DFT results

[HSE06 on r2SCAN geometries] a-InGaZnO4 obtained at a quenching rate of 270 K ps⁻¹, Ga atom (bonded to 4 O; 2.60 Å from the defect) at interstitial H (charge +1; as a hydroxyl; nearest metals Zn at 2.5 Å, Ga at 2.6 Å, In at 2.6 Å, Zn at 2.9 Å and In at 3.1 Å) (remark: such values missed their lab check; a learned potential made the glass; the sign means little, as η is near 1): quadrupole coupling C_Q of ⁷¹Ga = -22.3 MHz
[r2SCAN+rVV10] α-cristobalite SiO2(101) surface with 4.9 single silanol groups per nm², band of the O-H stretch of OH bonded to Si (2 modes per cell) at the reacting site before the step O-H* + Hf(NEtMe)4 → O-Hf(NEtMe)3* + HNEtMe, 1.6 nm² cell: mean length of the stretching bonds = 0.964 Å, Cartesian force constant between the bond's two atoms (along the bond) = 48.9 eV/Å²
[transition-state theory on rev-vdW-DF2//r2SCAN+rVV10] amorphous HfO2 surface with an OH density of 6.7 nm⁻², reaction O-[C4H12NSi]* + Hf(NEtMe)4 → O-Hf(NEtMe)3* + [C4H12NSi]NEtMe (Hf(NEtMe)4 = tetrakis(ethylmethylamido)hafnium) at a full inhibitor layer of bis(dimethylamino)dimethylsilane (bound by SiMe2(NMe2)2 + H* → SiC4H12N* + C2H7N; 1.7 per nm²), 1.19 nm² cell, gas at 10 Pa (remark: not checked against measurements; a higher saddle may lie on the way; from a constrained structure, not a true saddle; one patch of a glass that a learned potential made; other bonds change too; the true top may be higher; with estimated vibrations): log10 of the net rate per site in s⁻¹, ignoring competing reactions (150 °C) = -19.0, log10 of the net rate per site in s⁻¹, ignoring competing reactions (250 °C) = -16.5, log10 of the net rate per site in s⁻¹, ignoring competing reactions (350 °C) = -14.7
[RPBE ΔSCF on r2SCAN+rVV10 geometries] bare Ru(0001), C atom (in CH3; bonded to 3 H, and to 3 Ru of the surface) of reacted SiMe3F (split into C2H6FSi (on Ru) and CH3 (on Ru)), coverage 0.99 per nm² (remark: not checked against measurements; other products may be lower): core-level C 1s binding-energy shift (relative to C bonded to 3 H and Si in gaseous SiMe3F, after adding the adsorbate-free surface's work function) = -0.64 eV